Simulation summary

bare a-HfO2, surface Hf atom (bonded to 5 O, and to Br of the adsorbate; 1.7 Å below the adsorbate-free surface's top heavy atom) beside reacted HBr (split into Br (on Hf) and H (on O)), coverage 0.84 × 10¹⁴ cm⁻² by r2SCAN ΔSCF on r2SCAN+rVV10 geometries (remark: its lab check passed, but had no case like this; one small patch, and a learned potential made the glass; other products may be lower; less sure for a transition metal in a compound) -> core-level Hf 4f7/2 binding-energy shift (relative to the substrate's own line) 0.27 eV, initial-state part of the Hf 4f7/2 shift (relative to the substrate's own line) 0.29 eV, final-state (screening) part of the Hf 4f7/2 shift (relative to the substrate's own line) -0.02 eV